Computed values

We ran r2SCAN on YPd2O4 (I41/a) and found that its volume is 12 Å³ per atom.

We ran r2SCAN on NiIrO4 (P2/c) (remark: with spin-orbit coupling) and found that its energy above competing phases is 55 meV/atom.

When ordered Rb0.5Na2.5Hg (Immm) is calculated with HSE06, the calculated band gap is 0.0 eV.

When Hf3SiO8 (I-42m) is calculated with derived from the RPA on formation and cohesion (on r2SCAN's orbitals), the formation energy per O atom by the RPA is -5.34 eV.

When Fe3GaSi2 (P6/mmm) is calculated with r2SCAN+rVV10, the volume is 13 Å³ per atom.

When Eu3GeO (Imma) is calculated with r2SCAN, the density is 7.63 g/cm³, the energy above competing phases is -19 meV/atom, the cohesive energy is 4.30 eV/atom and the states at Fermi level is 0.26 per eV per atom.

When PON9 (P21/c) is calculated with DD-r2SCANH, the excess of the least direct gap over the band gap by DD-r2SCANH is 0.03 eV.

We ran r2SCAN on Ca3MgO4 (Cmmm) and found that its density is 3.41 g/cm³, its energy above competing phases is 85 meV/atom and its cohesive energy is 5.49 eV/atom.

We ran r2SCAN on Cr2TiSe4 (C2/m) and found that its bulk modulus is 73 GPa.

We ran HSE06 on BaCdS2 (Pmc21) and found that its calculated band gap is 2.4 eV.

We ran evGW0 on PKU-5 (Al4B6O15) and found that its calculated band gap is 9.7 eV.

When CaMgF4 (P2/c) is calculated with r2SCAN, the formation energy is -4.0 eV per atom.